Simulation summary

| crystal | symmetry | functional | result |
|---|---|---|---|
| potassium scandium diphosphate | #14 | r2SCAN | electrons per atom (filled shells, O 2p) 5.0; band centre from the valence band top (filled shells, O 2p) -2.67 eV |
| La₂Ga₆Al | #164 | r2SCAN | electrons per atom (filled shells, Ga 4p) 2.0; band centre from the Fermi level (filled shells, Ga 4p) -3.19 eV; electrons per atom (filled shells, Al 3p) 2.0; band centre from the Fermi level (filled shells, Al 3p) -3.72 eV |
| C₄H₁₄O₆P₂Sn | #14 | r2SCAN+rVV10 | electrons per atom (filled shells, C 2p) 3.3; band centre from the valence band top (filled shells, C 2p) -3.39 eV; electrons per atom (filled shells, P 3p) 1.5; band centre from the valence band top (filled shells, P 3p) -5.37 eV; electrons per atom (filled shells, O 2p) 5.0; band centre from the valence band top (filled shells, O 2p) -2.84 eV |
| LiScGe | P-62m | r2SCAN | electrons per atom (filled shells, Sc 3d) 1.8; band centre from the Fermi level (filled shells, Sc 3d) -1.80 eV; electrons per atom (filled shells, Ge 4s) 1.5; band centre from the Fermi level (filled shells, Ge 4s) -8.36 eV; electrons per atom (filled shells, Ge 4p) 3.7; band centre from the Fermi level (filled shells, Ge 4p) -2.05 eV |
| Rb₂TaBr₄Cl₂ | #12 | r2SCAN+rVV10 | electrons per atom (filled shells, Rb 4p) 6.0; band centre from the valence band top (filled shells, Rb 4p) -11.40 eV; electrons per atom (filled shells, Ta 5d) 3.4; electrons per atom (filled shells, Br 4p) 5.5; band centre from the valence band top (filled shells, Br 4p) -3.51 eV; electrons per atom (filled shells, Cl 3p) 5.4 |
| C₂₆H₃₆N₂O₂ | #2 | r2SCAN+rVV10 | electrons per atom (filled shells, C 2p) 2.8; band centre from the valence band top (filled shells, C 2p) -5.04 eV; electrons per atom (filled shells, H 1s) 0.7; band centre from the valence band top (filled shells, H 1s) -5.38 eV; electrons per atom (filled shells, O 2p) 4.6; band centre from the valence band top (filled shells, O 2p) -4.80 eV |
| MgPtAg | C2/m | r2SCAN | electrons per atom (filled shells, Pt 5d) 9.4; band centre from the Fermi level (filled shells, Pt 5d) -2.95 eV; electrons per atom (filled shells, Ag 4d) 9.9; band centre from the Fermi level (filled shells, Ag 4d) -4.91 eV |
| mercury | #191 | r2SCAN | electrons per atom (filled shells, Hg 5d) 10; band centre from the Fermi level (filled shells, Hg 5d) -6.89 eV |
| LuAg₅F₈ | #82 | r2SCAN | electrons per atom (filled shells, Ag 4d) 9.9; band centre from the valence band top (filled shells, Ag 4d) -1.30 eV; electrons per atom (filled shells, Lu 5d) 1.0; band centre from the valence band top (filled shells, Lu 5d) -4.69 eV; electrons per atom (filled shells, Lu 4f) 14; band centre from the valence band top (filled shells, Lu 4f) -2.13 eV |
| YbNiCu₄ | #216 | r2SCAN | electrons per atom (filled shells, Cu 3d) 9.7; band centre from the Fermi level (filled shells, Cu 3d) -3.27 eV |
| Bi4SiTe7 | P-3m1 | r2SCAN+rVV10 | electrons per atom (filled shells, Bi 6s) 2.0; band centre from the valence band top (filled shells, Bi 6s) -10.95 eV; electrons per atom (filled shells, Bi 6p) 2.6; electrons per atom (filled shells, Si 3p) 2.2; electrons per atom (filled shells, Te 5s) 1.9; band centre from the valence band top (filled shells, Te 5s) -10.95 eV |
| strontium hafnate | #63 | r2SCAN | electrons per atom (filled shells, Hf 5d) 1.8; band centre from the valence band top (filled shells, Hf 5d) -2.74 eV; electrons per atom (filled shells, O 2p) 5.1; band centre from the valence band top (filled shells, O 2p) -1.68 eV |
| Cs₂PtNpO₆ | #139 | r2SCAN | electrons per atom (filled shells, Cs 5p) 5.9; band centre from the valence band top (filled shells, Cs 5p) -7.31 eV; electrons per atom (filled shells, Pt 5d) 7.6; band centre from the valence band top (filled shells, Pt 5d) -3.78 eV; electrons per atom (filled shells, Np 6d) 1.7; band centre from the valence band top (filled shells, Np 6d) -4.02 eV |
| Ca₅Sn₃H | #140 | r2SCAN | electrons per atom (filled shells, Sn 5s) 1.7; band centre from the Fermi level (filled shells, Sn 5s) -6.72 eV; electrons per atom (filled shells, Sn 5p) 4.1; band centre from the Fermi level (filled shells, Sn 5p) -1.28 eV; electrons per atom (filled shells, H 1s) 1.6; band centre from the Fermi level (filled shells, H 1s) -4.04 eV |
| Tl₃La₂NpTe₆ | #12 | r2SCAN+rVV10 | electrons per atom (filled shells, Np 6d) 2.0; electrons per atom (filled shells, Np 5f) 4.2; band centre from the valence band top (filled shells, Np 5f) -0.72 eV; electrons per atom (filled shells, Te 5s) 1.7; band centre from the valence band top (filled shells, Te 5s) -10.60 eV; electrons per atom (filled shells, Te 5p) 4.4 |
| Ba2IrO6 | P63mc | r2SCAN | electrons per atom (filled shells, Ba 5p) 5.9; band centre from the Fermi level (filled shells, Ba 5p) -11.12 eV; electrons per atom (filled shells, Ir 5d) 5.7; band centre from the Fermi level (filled shells, Ir 5d) -6.50 eV; electrons per atom (filled shells, O 2p) 4.9; band centre from the Fermi level (filled shells, O 2p) -2.71 eV |
| K3TlTe2 | Ibam | r2SCAN+rVV10 | electrons per atom (filled shells, K 3p) 6.0; band centre from the valence band top (filled shells, K 3p) -14.43 eV; electrons per atom (filled shells, Tl 6s) 1.9; band centre from the valence band top (filled shells, Tl 6s) -5.26 eV; electrons per atom (filled shells, Tl 6p) 1.3; electrons per atom (filled shells, Te 5s) 1.8 |
| BaSn₆Te₈ | #147 | r2SCAN+rVV10 | electrons per atom (filled shells, Ba 5p) 6.0; band centre from the Fermi level (filled shells, Ba 5p) -14.17 eV; electrons per atom (filled shells, Sn 5s) 1.8; band centre from the Fermi level (filled shells, Sn 5s) -6.26 eV; electrons per atom (filled shells, Sn 5p) 2.0; electrons per atom (filled shells, Te 5s) 1.8 |
| Cs₄AgAuSb₂ | #12 | r2SCAN+rVV10 | electrons per atom (filled shells, Cs 5p) 6.0; band centre from the valence band top (filled shells, Cs 5p) -9.73 eV; electrons per atom (filled shells, Ag 4d) 9.9; band centre from the valence band top (filled shells, Ag 4d) -4.09 eV; electrons per atom (filled shells, Au 5d) 9.8; band centre from the valence band top (filled shells, Au 5d) -3.58 eV |
| titanium diphosphide | #129 | r2SCAN | electrons per atom (filled shells, Ti 3d) 3.0; band centre from the Fermi level (filled shells, Ti 3d) -2.71 eV; electrons per atom (filled shells, P 3p) 3.5; band centre from the Fermi level (filled shells, P 3p) -4.38 eV |
| TlHgMnCl₅ | #15 | r2SCAN+U+rVV10 | electrons per atom (filled shells, Tl 6s) 2.0; band centre from the valence band top (filled shells, Tl 6s) -2.88 eV; electrons per atom (filled shells, Tl 6p) 0.7; electrons per atom (filled shells, Hg 5d) 10; band centre from the valence band top (filled shells, Hg 5d) -5.60 eV; electrons per atom (filled shells, Mn 3d) 5.2 |
| Na₃Hg₂ | #136 | r2SCAN | electrons per atom (filled shells, Hg 5d) 10; band centre from the Fermi level (filled shells, Hg 5d) -7.61 eV |
| Bi₄MgO₈ | #1 | r2SCAN | electrons per atom (filled shells, Bi 6s) 1.5; band centre from the valence band top (filled shells, Bi 6s) -8.53 eV; electrons per atom (filled shells, Bi 6p) 1.3; band centre from the valence band top (filled shells, Bi 6p) -3.86 eV; electrons per atom (filled shells, O 2p) 5.0; band centre from the valence band top (filled shells, O 2p) -2.56 eV |
| Mn₂Si₂O₇ | #63 | r2SCAN+U | electrons per atom (filled shells, Mn 3d) 4.9; band centre from the valence band top (filled shells, Mn 3d) -3.58 eV; electrons per atom (filled shells, Si 3p) 0.9; band centre from the valence band top (filled shells, Si 3p) -4.94 eV; electrons per atom (filled shells, O 2p) 5.1; band centre from the valence band top (filled shells, O 2p) -3.45 eV |
| Sr₆Bi₂SbP | #14 | r2SCAN+rVV10 | electrons per atom (filled shells, Sb 5p) 5.0; band centre from the valence band top (filled shells, Sb 5p) -0.92 eV; electrons per atom (filled shells, P 3p) 5.0; band centre from the valence band top (filled shells, P 3p) -1.26 eV |
| AuRhCl₄ | #15 | r2SCAN+rVV10 | electrons per atom (filled shells, Au 5d) 9.6; band centre from the valence band top (filled shells, Au 5d) -1.72 eV; electrons per atom (filled shells, Rh 4d) 7.6; band centre from the valence band top (filled shells, Rh 4d) -2.14 eV; electrons per atom (filled shells, Cl 3p) 5.3; band centre from the valence band top (filled shells, Cl 3p) -3.15 eV |
| Cs₃SrCd₂Br₉ | #164 | r2SCAN+rVV10 | electrons per atom (filled shells, Cs 5p) 6.0; band centre from the valence band top (filled shells, Cs 5p) -6.56 eV; electrons per atom (filled shells, Cd 4d) 10; band centre from the valence band top (filled shells, Cd 4d) -7.06 eV; electrons per atom (filled shells, Br 4p) 5.7; band centre from the valence band top (filled shells, Br 4p) -1.04 eV |
| Y₄Ga₂O₉ | #60 | r2SCAN | electrons per atom (filled shells, Y 4d) 1.2; band centre from the valence band top (filled shells, Y 4d) -2.24 eV; electrons per atom (filled shells, Ga 4s) 0.5; band centre from the valence band top (filled shells, Ga 4s) -5.43 eV; electrons per atom (filled shells, Ga 4p) 0.7; band centre from the valence band top (filled shells, Ga 4p) -3.31 eV |
| MgAg3Zn | C2/c | r2SCAN | electrons per atom (filled shells, Ag 4d) 9.9; band centre from the Fermi level (filled shells, Ag 4d) -5.24 eV; electrons per atom (filled shells, Zn 3d) 10; band centre from the Fermi level (filled shells, Zn 3d) -7.67 eV |
| lanthanum dialuminide | #194 | r2SCAN | electrons per atom (filled shells, La 5d) 2.4; band centre from the Fermi level (filled shells, La 5d) -1.93 eV; electrons per atom (filled shells, La 4f) 0.2; band centre from the Fermi level (filled shells, La 4f) -1.22 eV; electrons per atom (filled shells, Al 3p) 2.0; band centre from the Fermi level (filled shells, Al 3p) -2.64 eV |
| NaLi₃FeH₆ | #166 | r2SCAN | electrons per atom (filled shells, Fe 3d) 7.3; band centre from the valence band top (filled shells, Fe 3d) -0.71 eV; electrons per atom (filled shells, H 1s) 1.4; band centre from the valence band top (filled shells, H 1s) -3.64 eV |
| KCr₃Se₃ | #176 | r2SCAN | electrons per atom (filled shells, K 3p) 6.0; band centre from the valence band top (filled shells, K 3p) -14.34 eV; electrons per atom (filled shells, Cr 3d) 4.9; band centre from the valence band top (filled shells, Cr 3d) -1.64 eV; electrons per atom (filled shells, Se 4p) 4.8; band centre from the valence band top (filled shells, Se 4p) -3.17 eV |